Relaxed structures from a DFT study of interstitial Be at the 90° Shockley partial in Si (Fd-3m)

They can include metastable forms and reference structures, such as a clean host or a free molecule. Learned potentials proposed many of the starting structures, and made any amorphous part.

The defect in the dipole's cell (BeSi576), relaxed in r2SCAN:
577
Lattice="18.8602 -18.9094 0.0129 21.0645 18.9094 -0.0214 0 0 15.3992" pbc="T T T"
Si 19.648 -16.148 0.019
Si 21.834 -15.346 0.021
Si 15.072 -12.999 0.013
Si 21.741 -12.989 0.015
Si 17.293 -12.204 0.016
Si 23.925 -12.159 0.014
Si 10.547 -9.874 0.015
Si 17.26 -9.839 0.014
Si 23.898 -9.817 0.011
Si 19.485 -9.053 0.013
Si 19.514 -6.694 0.015
Si 26.123 -6.697 0.005
Si 8.26 -5.887 0.01
Si 15.067 -5.899 0.007
Si 21.74 -5.903 0.014
Si 28.335 -5.93 0.026
Si 28.37 -3.586 0.035
Si 15.163 -3.532 0.007
Si 21.836 -3.544 0.019
Si 3.685 -2.758 0.02
Si 17.436 -2.758 0.009
Si 24.064 -2.753 0.016
Si 17.729 -0.408 0.018
Si 1.105 0.4 0.037
Si 19.965 0.399 0.004
Si 20.251 2.749 0.011
Si 26.99 2.706 -0.01
Si 34.016 2.701 0.009
Si 7.341 2.792 0.003
Si 13.742 2.896 0.019
Si 29.32 3.407 0.031
Si 22.5 3.546 0.013
Si 36.226 3.546 0.001
Si 15.951 3.605 0.01
Si 29.357 5.811 0.014
Si 16.015 5.94 0.01
Si 22.613 5.904 0.008
Si 31.605 6.632 -0.005
Si 18.224 6.713 0.005
Si 24.857 6.679 0.011
Si 24.891 9.045 0.005
Si 11.643 9.07 -0.011
Si 18.248 9.059 0.004
Si 13.851 9.826 0.021
Si 27.128 9.824 0.012
Si 20.456 9.85 -0.001
Si 13.832 12.158 0.05
Si 20.424 12.206 -0.005
Si 27.104 12.2 0
Si 22.634 12.994 -0.005
Si 22.541 15.353 -0.008
Si 18.114 16.136 -0.015
Si 30.59 -2.873 0.136
Si 3.364 -0.397 0.085
Si 7.632 0.429 0.072
Si 13.346 0.614 0.266
Si 31.129 -0.638 0.634
Si 11.133 0.618 1.257
Si 33.337 -0.607 1.641
Si 11.718 -3.427 1.807
Si 10.577 2.87 1.762
Si 16.327 -16.147 1.938
Si 18.528 -15.345 1.943
Si 18.424 -12.989 1.938
Si 25.025 -12.957 1.925
Si 13.896 -12.26 1.936
Si 20.631 -12.197 1.938
Si 13.891 -9.867 1.93
Si 20.596 -9.842 1.935
Si 27.186 -9.817 1.909
Si 16.13 -9.066 1.94
Si 29.404 -9.093 1.927
Si 9.43 -9.047 1.941
Si 22.804 -9.041 1.937
Si 29.399 -6.774 1.934
Si 16.162 -6.689 1.944
Si 22.83 -6.691 1.937
Si 9.435 -6.642 1.93
Si 18.408 -5.91 1.942
Si 25.045 -5.909 1.931
Si 11.686 -5.827 1.87
Si 25.129 -3.557 1.936
Si 4.837 -3.537 1.949
Si 18.508 -3.546 1.948
Si 33.748 -2.895 1.919
Si 20.755 -2.752 1.942
Si 14.054 -2.702 1.912
Si 21.006 -0.398 1.939
Si 27.577 -0.427 1.913
Si 23.26 0.4 1.909
Si 37.718 0.403 1.909
Si 23.602 2.746 1.932
Si 4.08 2.761 1.935
Si 16.963 2.754 1.94
Si 32.731 3.38 1.924
Si 19.188 3.548 1.939
Si 25.895 3.505 1.936
Si 6.23 3.61 1.907
Si 12.71 3.733 1.923
Si 32.719 5.795 1.918
Si 19.294 5.904 1.932
Si 25.979 5.876 1.932
Si 12.734 6.041 1.931
Si 14.949 6.739 1.934
Si 21.519 6.699 1.932
Si 8.343 6.77 1.864
Si 28.267 9.022 1.934
Si 14.955 9.066 1.942
Si 21.554 9.059 1.928
Si 23.78 9.846 1.928
Si 17.153 9.851 1.927
Si 17.119 12.195 1.922
Si 23.757 12.21 1.924
Si 19.312 12.99 1.92
Si 25.981 13.006 1.926
Si 19.217 15.34 1.911
Si 21.403 16.143 1.914
Si 21.09 18.502 1.923
Si 31.594 -6.016 2.012
Si 27.345 -2.785 1.965
Si 7.06 -2.707 1.957
Si 14.525 -0.373 2.013
Si 4.49 0.415 2.004
Si 16.742 0.4 1.967
Si 30.379 2.637 2.017
Si 28.248 6.621 1.955
Si 31.576 -3.694 2.07
Si 6.8 -0.339 2.109
Si 29.789 0.332 2.282
Si 11.232 -0.342 3.464
Si 34.261 0.335 3.655
Si 9.469 3.686 3.697
Si 26.088 -9.068 3.842
Si 12.775 -9.035 3.847
Si 12.79 -6.635 3.826
Si 10.658 -2.65 3.755
Si 24.282 -0.403 3.843
Si 36.574 -0.417 3.775
Si 1.108 0.404 3.845
Si 26.503 0.37 3.813
Si 33.988 2.699 3.821
Si 13.681 2.785 3.83
Si 36.212 3.529 3.832
Si 9.45 6.011 3.766
Si 18.236 9.043 3.85
Si 24.908 9.062 3.85
Si 20.415 12.196 3.846
Si 27.148 12.248 3.846
Si 22.622 12.986 3.846
Si 22.522 15.342 3.84
Si 18.111 16.146 3.832
Si 19.65 -16.147 3.868
Si 21.835 -15.342 3.87
Si 15.065 -13.014 3.856
Si 21.735 -12.991 3.863
Si 17.289 -12.215 3.861
Si 23.927 -12.193 3.859
Si 10.546 -9.876 3.862
Si 17.262 -9.85 3.86
Si 23.889 -9.85 3.858
Si 19.486 -9.061 3.86
Si 19.518 -6.701 3.86
Si 26.09 -6.741 3.854
Si 28.305 -6.039 3.855
Si 15.051 -5.872 3.867
Si 21.742 -5.904 3.861
Si 8.323 -5.808 3.864
Si 28.324 -3.733 3.866
Si 34.819 -3.609 3.872
Si 15.122 -3.495 3.874
Si 21.842 -3.549 3.86
Si 8.312 -3.392 3.854
Si 3.659 -2.767 3.864
Si 24.067 -2.757 3.858
Si 17.413 -2.744 3.874
Si 3.341 -0.406 3.869
Si 17.706 -0.393 3.935
Si 13.426 0.427 3.904
Si 19.971 0.4 3.895
Si 26.977 2.699 3.885
Si 20.262 2.751 3.864
Si 7.297 2.894 3.858
Si 22.513 3.546 3.858
Si 15.899 3.552 3.859
Si 29.354 5.817 3.91
Si 15.992 5.903 3.857
Si 22.623 5.909 3.855
Si 31.607 6.629 3.852
Si 18.205 6.692 3.855
Si 24.87 6.689 3.853
Si 11.642 6.776 3.853
Si 11.638 9.095 3.859
Si 13.857 9.814 3.874
Si 20.445 9.84 3.852
Si 27.151 9.854 3.853
Si 13.844 12.136 3.9
Si 16.021 12.959 3.856
Si 30.462 -2.877 4.003
Si 29.318 3.418 3.966
Si 7.71 0.604 4.124
Si 29.899 -0.626 4.49
Si 9.91 0.609 5.127
Si 27.702 -0.612 5.548
Si 10.445 2.854 5.63
Si 11.707 -3.437 5.741
Si 33.43 -0.429 5.69
Si 37.699 0.393 5.702
Si 8.357 6.751 5.716
Si 21.107 18.51 5.74
Si 16.303 -16.158 5.783
Si 18.51 -15.358 5.79
Si 18.414 -12.999 5.789
Si 25.024 -12.942 5.798
Si 13.941 -12.21 5.782
Si 20.623 -12.207 5.789
Si 20.587 -9.852 5.788
Si 13.915 -9.834 5.77
Si 27.193 -9.826 5.762
Si 9.429 -9.053 5.789
Si 22.795 -9.058 5.783
Si 29.399 -9.063 5.795
Si 16.15 -9.05 5.783
Si 9.433 -6.651 5.786
Si 16.179 -6.682 5.781
Si 22.815 -6.712 5.786
Si 29.396 -6.742 5.802
Si 31.603 -6.006 5.83
Si 18.423 -5.906 5.785
Si 25.025 -5.94 5.78
Si 11.679 -5.835 5.764
Si 4.822 -3.554 5.779
Si 25.086 -3.605 5.786
Si 18.528 -3.547 5.785
Si 27.297 -2.895 5.773
Si 20.778 -2.75 5.788
Si 33.705 -2.792 5.775
Si 7.03 -2.711 5.771
Si 14.012 -2.696 5.822
Si 21.059 -0.4 5.803
Si 4.327 0.408 5.818
Si 23.3 0.404 5.793
Si 16.947 2.75 5.789
Si 4.082 2.773 5.782
Si 23.595 2.754 5.789
Si 19.181 3.543 5.783
Si 25.87 3.527 5.791
Si 32.861 3.503 5.78
Si 6.238 3.632 5.801
Si 12.657 3.588 5.758
Si 12.701 5.934 5.765
Si 19.291 5.902 5.78
Si 25.97 5.893 5.785
Si 32.785 5.876 5.771
Si 14.916 6.69 5.782
Si 21.518 6.692 5.779
Si 28.228 6.659 5.807
Si 14.941 9.027 5.79
Si 28.258 9.045 5.786
Si 21.553 9.052 5.775
Si 17.144 9.821 5.776
Si 23.779 9.836 5.775
Si 17.122 12.164 5.769
Si 23.751 12.2 5.768
Si 19.308 12.99 5.768
Si 25.974 12.991 5.769
Si 19.217 15.347 5.762
Si 21.406 16.147 5.764
Si 31.581 -3.683 5.873
Si 6.533 -0.375 5.881
Si 16.575 0.408 5.854
Si 30.634 2.68 5.869
Si 14.255 -0.334 5.952
Si 31.238 0.373 6.101
Si 9.815 -0.373 7.311
Si 10.407 -2.682 7.598
Si 26.792 0.332 7.58
Si 34.511 0.357 7.597
Si 9.464 3.679 7.59
Si 9.441 6.002 7.644
Si 19.646 -16.148 7.715
Si 21.833 -15.346 7.718
Si 15.073 -13 7.713
Si 21.741 -12.989 7.714
Si 17.294 -12.203 7.716
Si 23.925 -12.158 7.714
Si 10.55 -9.87 7.716
Si 17.263 -9.838 7.713
Si 23.899 -9.816 7.711
Si 12.785 -9.056 7.698
Si 19.488 -9.051 7.714
Si 26.106 -9.034 7.688
Si 12.813 -6.67 7.676
Si 19.519 -6.691 7.715
Si 26.127 -6.694 7.704
Si 8.26 -5.887 7.71
Si 15.068 -5.898 7.707
Si 21.748 -5.899 7.713
Si 28.34 -5.929 7.723
Si 28.386 -3.585 7.73
Si 34.808 -3.62 7.684
Si 8.186 -3.512 7.699
Si 15.164 -3.531 7.707
Si 21.851 -3.54 7.716
Si 3.684 -2.758 7.718
Si 17.437 -2.757 7.709
Si 24.087 -2.749 7.71
Si 17.73 -0.407 7.718
Si 24.457 -0.408 7.66
Si 36.727 -0.41 7.662
Si 1.099 0.399 7.72
Si 19.968 0.399 7.703
Si 20.253 2.749 7.71
Si 27.024 2.694 7.676
Si 34.021 2.694 7.704
Si 7.34 2.792 7.702
Si 13.74 2.897 7.72
Si 29.334 3.427 7.734
Si 22.503 3.545 7.712
Si 36.227 3.544 7.7
Si 15.949 3.607 7.711
Si 29.364 5.824 7.717
Si 16.014 5.941 7.71
Si 22.614 5.904 7.707
Si 31.612 6.637 7.697
Si 11.643 6.747 7.686
Si 18.223 6.714 7.706
Si 24.859 6.678 7.711
Si 24.891 9.045 7.705
Si 11.64 9.07 7.695
Si 18.247 9.061 7.704
Si 13.854 9.81 7.713
Si 27.128 9.825 7.713
Si 20.455 9.852 7.699
Si 13.839 12.137 7.73
Si 20.423 12.208 7.694
Si 27.104 12.201 7.7
Si 16.022 12.95 7.685
Si 22.633 12.996 7.694
Si 22.54 15.354 7.69
Si 18.109 16.137 7.685
Si 30.603 -2.861 7.832
Si 3.36 -0.398 7.776
Si 7.632 0.428 7.771
Si 13.342 0.615 7.967
Si 31.144 -0.601 8.267
Si 11.131 0.618 8.959
Si 33.33 -0.59 9.397
Si 11.718 -3.427 9.507
Si 10.576 2.87 9.462
Si 16.333 -16.144 9.636
Si 18.532 -15.342 9.642
Si 18.428 -12.986 9.638
Si 25.024 -12.957 9.625
Si 13.9 -12.259 9.637
Si 20.634 -12.194 9.637
Si 13.893 -9.867 9.63
Si 20.601 -9.838 9.635
Si 27.184 -9.817 9.61
Si 16.132 -9.064 9.64
Si 29.397 -9.088 9.633
Si 9.431 -9.047 9.642
Si 22.808 -9.037 9.637
Si 29.392 -6.767 9.641
Si 16.164 -6.688 9.643
Si 22.837 -6.687 9.638
Si 9.435 -6.641 9.63
Si 18.411 -5.908 9.64
Si 25.054 -5.901 9.631
Si 11.686 -5.827 9.57
Si 4.836 -3.536 9.648
Si 18.513 -3.544 9.644
Si 25.14 -3.55 9.639
Si 33.738 -2.889 9.628
Si 20.764 -2.751 9.636
Si 14.053 -2.702 9.611
Si 21.035 -0.399 9.62
Si 27.621 -0.429 9.644
Si 23.306 0.391 9.574
Si 37.742 0.409 9.596
Si 23.613 2.74 9.624
Si 4.078 2.761 9.634
Si 16.962 2.756 9.639
Si 32.746 3.377 9.625
Si 19.188 3.548 9.637
Si 25.907 3.488 9.622
Si 6.228 3.61 9.606
Si 12.709 3.733 9.624
Si 32.724 5.793 9.619
Si 19.294 5.904 9.631
Si 25.985 5.865 9.625
Si 12.733 6.041 9.632
Si 14.949 6.74 9.636
Si 21.518 6.699 9.63
Si 8.341 6.77 9.565
Si 28.266 9.024 9.636
Si 14.955 9.066 9.642
Si 21.554 9.059 9.627
Si 23.78 9.846 9.626
Si 17.153 9.852 9.628
Si 17.119 12.196 9.623
Si 23.756 12.211 9.623
Si 19.312 12.992 9.62
Si 25.98 13.007 9.625
Si 19.217 15.342 9.611
Si 21.403 16.145 9.612
Si 21.104 18.505 9.614
Si 31.602 -6.062 9.687
Si 31.588 -3.756 9.735
Si 27.36 -2.778 9.657
Si 7.059 -2.707 9.656
Si 14.523 -0.373 9.712
Si 4.485 0.415 9.699
Si 16.74 0.401 9.664
Si 30.396 2.641 9.712
Si 28.249 6.623 9.656
Si 6.797 -0.339 9.807
Si 29.841 0.331 9.964
Si 11.231 -0.342 11.164
Si 34.366 0.346 11.362
Si 9.468 3.687 11.397
Si 12.775 -9.037 11.546
Si 26.1 -9.046 11.543
Si 12.79 -6.636 11.525
Si 10.658 -2.65 11.455
Si 31.377 -0.676 11.516
Si 24.281 -0.4 11.534
Si 36.649 -0.398 11.493
Si 1.113 0.407 11.544
Si 26.501 0.365 11.532
Si 34.003 2.701 11.524
Si 13.682 2.784 11.529
Si 22.516 3.542 11.549
Si 36.222 3.533 11.533
Si 22.624 5.905 11.55
Si 9.45 6.012 11.466
Si 24.872 6.683 11.546
Si 18.237 9.041 11.549
Si 24.909 9.059 11.546
Si 20.415 12.196 11.546
Si 27.147 12.248 11.546
Si 22.622 12.986 11.545
Si 22.523 15.343 11.539
Si 18.12 16.155 11.534
Si 19.654 -16.143 11.568
Si 21.839 -15.337 11.57
Si 15.071 -13.012 11.557
Si 21.74 -12.985 11.563
Si 17.293 -12.212 11.561
Si 23.932 -12.183 11.559
Si 10.547 -9.879 11.562
Si 17.264 -9.848 11.56
Si 23.899 -9.836 11.559
Si 19.488 -9.059 11.56
Si 19.519 -6.699 11.559
Si 26.113 -6.711 11.557
Si 28.328 -5.973 11.564
Si 15.051 -5.873 11.565
Si 21.743 -5.902 11.56
Si 8.322 -5.807 11.563
Si 28.34 -3.642 11.589
Si 34.824 -3.6 11.57
Si 15.123 -3.495 11.572
Si 21.844 -3.547 11.557
Si 8.311 -3.391 11.554
Si 3.659 -2.766 11.563
Si 24.069 -2.755 11.559
Si 17.415 -2.744 11.57
Si 3.343 -0.405 11.569
Si 17.713 -0.394 11.625
Si 13.426 0.426 11.603
Si 19.981 0.397 11.576
Si 20.265 2.749 11.558
Si 26.971 2.694 11.584
Si 7.296 2.895 11.558
Si 15.899 3.554 11.559
Si 29.353 5.811 11.608
Si 15.992 5.906 11.56
Si 31.606 6.624 11.551
Si 18.206 6.691 11.554
Si 11.642 6.778 11.554
Si 11.639 9.098 11.56
Si 13.859 9.816 11.575
Si 20.445 9.84 11.551
Si 27.15 9.855 11.553
Si 13.847 12.138 11.599
Si 16.024 12.964 11.557
Si 30.539 -2.886 11.671
Si 29.311 3.409 11.656
Si 7.706 0.604 11.823
Be 29.509 -0.586 12.558
Si 9.908 0.609 12.826
Si 10.445 2.854 13.329
Si 11.708 -3.438 13.44
Si 27.548 -0.557 13.405
Si 33.434 -0.415 13.369
Si 37.742 0.404 13.421
Si 8.357 6.754 13.415
Si 16.31 -16.153 13.486
Si 18.516 -15.354 13.492
Si 18.417 -12.996 13.49
Si 25.025 -12.94 13.497
Si 13.937 -12.217 13.481
Si 20.625 -12.206 13.49
Si 20.587 -9.852 13.488
Si 13.912 -9.839 13.47
Si 27.195 -9.822 13.462
Si 9.428 -9.054 13.488
Si 16.147 -9.053 13.482
Si 22.794 -9.059 13.483
Si 29.399 -9.055 13.492
Si 9.433 -6.651 13.485
Si 16.177 -6.685 13.48
Si 22.811 -6.714 13.486
Si 29.396 -6.731 13.502
Si 31.605 -6.007 13.534
Si 18.421 -5.908 13.483
Si 25.02 -5.943 13.482
Si 11.679 -5.836 13.463
Si 4.821 -3.553 13.479
Si 25.071 -3.612 13.494
Si 18.525 -3.549 13.483
Si 27.264 -2.863 13.5
Si 20.773 -2.751 13.485
Si 33.714 -2.788 13.472
Si 7.029 -2.71 13.471
Si 14.014 -2.697 13.52
Si 21.045 -0.4 13.495
Si 4.324 0.409 13.521
Si 16.581 0.407 13.549
Si 23.278 0.406 13.481
Si 16.95 2.749 13.487
Si 4.083 2.774 13.483
Si 23.588 2.754 13.486
Si 19.184 3.54 13.48
Si 25.861 3.53 13.487
Si 32.852 3.486 13.476
Si 6.238 3.633 13.501
Si 12.657 3.587 13.456
Si 12.702 5.932 13.463
Si 19.292 5.9 13.478
Si 25.966 5.894 13.482
Si 32.779 5.864 13.471
Si 14.916 6.696 13.485
Si 21.52 6.689 13.476
Si 28.226 6.655 13.505
Si 14.939 9.035 13.497
Si 21.554 9.05 13.473
Si 28.257 9.042 13.484
Si 17.145 9.82 13.475
Si 23.78 9.834 13.472
Si 17.123 12.162 13.467
Si 23.752 12.199 13.467
Si 19.309 12.989 13.469
Si 25.973 12.991 13.469
Si 19.222 15.346 13.46
Si 21.41 16.148 13.466
Si 21.134 18.513 13.453
Si 31.596 -3.686 13.582
Si 6.531 -0.374 13.583
Si 14.259 -0.335 13.649
Si 30.618 2.657 13.556
Si 31.178 0.336 13.825
Si 9.815 -0.373 15.01
Si 10.408 -2.682 15.297
Si 26.627 0.365 15.344
Si 34.524 0.373 15.293
Si 9.465 3.679 15.288
Si 9.442 6.003 15.342
Si 12.782 -9.059 15.396
Si 26.105 -9.036 15.388
Si 12.812 -6.672 15.375
Si 34.815 -3.625 15.378
Si 8.186 -3.512 15.398
Si 24.358 -0.401 15.391
Si 36.735 -0.41 15.356
Si 11.645 6.746 15.382
Si 16.023 12.947 15.382
